Computed values

[DFT (PBEsol)] V5MnFe4 (P4/mmm, No. 123): transverse elastic wave velocity in the polycrystal = 3.134 km/s, Debye temperature from elastic wave velocities = 466.3 K
[PET-OMat-S (machine-learned potential)] PtCdAg3 (Cm, No. 8): transverse elastic wave velocity in the polycrystal = 1.530 km/s, Debye temperature from elastic wave velocities = 196.9 K
[PET-OMat-S (machine-learned potential)] HfZrPd12In2 (I4/mmm, No. 139): transverse elastic wave velocity in the polycrystal = 2.360 km/s, Debye temperature from elastic wave velocities = 310.0 K
[PET-OMAD-S (machine-learned potential)] Sn2PbCdTe4 (Cmmm, No. 65): transverse elastic wave velocity in the polycrystal = 1.661 km/s, Debye temperature from elastic wave velocities = 176.9 K
[rigid-ion Morse (force field)] Mg2Zn4GeO8 (I4/mmm, No. 139): transverse elastic wave velocity in the polycrystal = 3.975 km/s, Debye temperature from elastic wave velocities = 613.4 K
[PET-OMAD-S (machine-learned potential)] Sc8P4Se3S (Fmm2): transverse elastic wave velocity in the polycrystal = 3.792 km/s, Debye temperature from elastic wave velocities = 471.6 K
[PET-OMat-S (machine-learned potential)] Ba4Ca8Al3Pb (Cm, No. 8): transverse elastic wave velocity in the polycrystal = 1.936 km/s, Debye temperature from elastic wave velocities = 187.5 K
[PET-OMat-S (machine-learned potential)] PtPdV6Si2Ge2 (Pm, No. 6): transverse elastic wave velocity in the polycrystal = 2.588 km/s, Debye temperature from elastic wave velocities = 359.8 K
[PET-MAD-S 1.6 (machine-learned potential)] Cu4Cd2Si2Te7Se (P1): transverse elastic wave velocity in the polycrystal = 1.743 km/s, Debye temperature from elastic wave velocities = 192.8 K
[Stillinger-Weber (force field)] CdZn2HgSTe3 (Amm2, No. 38): transverse elastic wave velocity in the polycrystal = 1.867 km/s, Debye temperature from elastic wave velocities = 203.9 K
[PET-OMat-S+D3(BJ) (machine-learned potential)] La3Au3AsP2H3 (R3, No. 146): transverse elastic wave velocity in the polycrystal = 2.306 km/s, Debye temperature from elastic wave velocities = 294.4 K
[PET-OMat-S (machine-learned potential)] Ga3Al2N2Sb2P (Cm, No. 8): transverse elastic wave velocity in the polycrystal = 2.846 km/s, Debye temperature from elastic wave velocities = 353.6 K
[MACE-MPA-0 (machine-learned potential)] Y2LuNi3In3 (Amm2, No. 38): transverse elastic wave velocity in the polycrystal = 2.172 km/s, Debye temperature from elastic wave velocities = 265.4 K
[MACE-MPA-0 (machine-learned potential)] AgInTeSe (P21, No. 4): transverse elastic wave velocity in the polycrystal = 1.389 km/s, Debye temperature from elastic wave velocities = 146.5 K
[MACE-MPA-0 (machine-learned potential)] YCo3NiSn6 (Cm): transverse elastic wave velocity in the polycrystal = 2.315 km/s, Debye temperature from elastic wave velocities = 287.6 K
[SOGGA] Pt4Ag2Se3S3 (P3m1): transverse elastic wave velocity in the polycrystal = 1.562 km/s, Debye temperature from elastic wave velocities = 197.5 K
[DFT (PBEsol)] TiNb2Mo2Co (I4/mmm, No. 139): transverse elastic wave velocity in the polycrystal = 2.771 km/s, Debye temperature from elastic wave velocities = 374.8 K
[PET-OMat-S (machine-learned potential)] Hf2ZrScAl6 (C2, No. 5): transverse elastic wave velocity in the polycrystal = 3.279 km/s, Debye temperature from elastic wave velocities = 408.5 K
[DFT (PBEsol)] Mg2Cd3STe4 (Imm2, No. 44): transverse elastic wave velocity in the polycrystal = 1.669 km/s, Debye temperature from elastic wave velocities = 176.9 K
[DFT (PBEsol)] MnCoAl (P4/nmm, No. 129): transverse elastic wave velocity in the polycrystal = 4.202 km/s, Debye temperature from elastic wave velocities = 620.0 K
[r2SCAN meta-GGA] Y2SiGeO7 (P43, No. 78): transverse elastic wave velocity in the polycrystal = 3.703 km/s, Debye temperature from elastic wave velocities = 529.9 K
[PET-OMat-S (machine-learned potential)] IrFe3Ru5 (Imm2): transverse elastic wave velocity in the polycrystal = 3.561 km/s, Debye temperature from elastic wave velocities = 500.2 K
[MACE-MPA-0 (machine-learned potential)] PtNiCuRu (Imm2): transverse elastic wave velocity in the polycrystal = 2.431 km/s, Debye temperature from elastic wave velocities = 343.8 K
[DFT (PBEsol)] Ca2SiGeO6 (Fm-3m, No. 225): transverse elastic wave velocity in the polycrystal = 5.483 km/s, Debye temperature from elastic wave velocities = 846.0 K
[PET-MAD-S 1.6 (machine-learned potential)] Hf2ZrPt3Al3 (Amm2, No. 38) (remark: doubtful: it relaxed to a cell whose proportions differ from the given one's by over 8%): transverse elastic wave velocity in the polycrystal = 2.198 km/s, Debye temperature from elastic wave velocities = 282.8 K
[PET-MAD-S 1.6 (machine-learned potential)] Pd4AsN7 (R3, No. 146): transverse elastic wave velocity in the polycrystal = 1.634 km/s, Debye temperature from elastic wave velocities = 240.3 K
[PET-OMat-S (machine-learned potential)] Nb4NiPdS8 (P-1, No. 2): transverse elastic wave velocity in the polycrystal = 2.724 km/s, Debye temperature from elastic wave velocities = 351.4 K
[PET-OMat-S (machine-learned potential)] NbMoCuAl3 (P63mc): transverse elastic wave velocity in the polycrystal = 3.777 km/s, Debye temperature from elastic wave velocities = 508.5 K
[EAM (force field)] Ti2CuNiAl10 (Pm, No. 6): transverse elastic wave velocity in the polycrystal = 2.839 km/s, Debye temperature from elastic wave velocities = 375.1 K
[r2SCAN meta-GGA] CuAg3O4 (Fmmm): transverse elastic wave velocity in the polycrystal = 1.139 km/s, Debye temperature from elastic wave velocities = 162.3 K
[HSE06 hybrid DFT] BaSrMg2In6 (C222): transverse elastic wave velocity in the polycrystal = 2.280 km/s, Debye temperature from elastic wave velocities = 244.4 K
[SevenNet-l3i5 (machine-learned potential)] Zn3TeSe2 (I212121, No. 24): transverse elastic wave velocity in the polycrystal = 2.027 km/s, Debye temperature from elastic wave velocities = 237.0 K